Computed values

Calculations on the complex formed by Se substituting for As and Si substituting for As in gallium arsenide (charge 0, Cs symmetry, atom: the defect's Si, with 4 Ga as neighbours) with DFT-r2SCAN yield an Einstein wavenumber ν̃_E in the stiffest direction with the remaining atoms held fixed of 363 cm-1, a single-atom vibrational frequency along the axis of intermediate stiffness with all other atoms frozen of 361 cm-1 and a ν̃_E (softest axis, all other atoms fixed) of 344 cm-1.

Calculations on the complex formed by F substituting for O and N substituting for O in zinc oxide (charge +1, Cs symmetry, atom: the defect's F, with 4 Zn as neighbours) with DFT-r2SCAN yield an Einstein wavenumber ν̃_E in the stiffest direction with the remaining atoms held fixed of 266 cm-1, a single-atom vibrational frequency along the axis of intermediate stiffness with all other atoms frozen of 262 cm-1 and a ν̃_E (softest axis, all other atoms fixed) of 222 cm-1.

With DFT-r2SCAN, we obtain for C on Al's site next to Ge on Al's site in α-Al2O3 (R-3c) (charge 0, C3 symmetry, atom: the defect's C, with 3 O and 1 Al as neighbours) an Einstein wavenumber ν̃_E in the stiffest direction with the remaining atoms held fixed of 878 cm-1, a single-atom vibrational frequency along the axis of intermediate stiffness with all other atoms frozen of 717 cm-1 and a ν̃_E (softest axis, all other atoms fixed) of 714 cm-1.

With DFT-r2SCAN, we obtain for Mg substituting for Ga in β-gallium oxide (C2/m, No. 12) (charge -1, at a 6-fold site of Ga, Cs symmetry, atom: the defect's Mg, with 6 O as neighbours) an Einstein wavenumber ν̃_E in the stiffest direction with the remaining atoms held fixed of 397 cm-1, a single-atom vibrational frequency along the axis of intermediate stiffness with all other atoms frozen of 393 cm-1 and a ν̃_E (softest axis, all other atoms fixed) of 332 cm-1.